Calculated properties

Compound; Symmetry; System; Theory; Remark; Result
MoTe4W; -; Br(Te) (next to 2 Mo and 1 W) in a sheet, dopant: Br, 6.25%; DFT (PBEsol); -; work function 3.67 eV
Al2C2Hf3Ti; P3m1, no. 156; Zr(Ti), 1 out of 4; DFT (PBEsol); -; density of states within about 0.4 eV of the Fermi level 0.344 states/eV per atom
In2Si2O7; C2/m; -; GW (G0W0 from PBEsol); -; calculated band gap 5.26 eV
Bi3O4ScSe2; Amm2, no. 38; -; r2SCAN meta-GGA; doubtful: it includes the strain energy of another functional's geometry; energy of mixing from Bi2O2Se and Sc2O2Se in the I4/mmm structure 28.49 meV/atom